First-principles data

InGaZnO4 with an amorphous structure, O atom (bonded to 4 Zn; 3.21 Å from the defect) at an O vacancy (charge +2; the missing O was bonded to 2 Ga and 1 Zn; nearest metals Ga at 1.6 Å, Zn at 1.9 Å, Zn at 2.5 Å, Ga at 2.8 Å and Zn at 3.1 Å) by DFT-r2SCAN (remark: such values missed their lab check; a learned potential made the glass; includes a lasting rearrangement of the glass) → C_Q(¹⁷O) -1.69 MHz, electric field gradient asymmetry parameter 0.69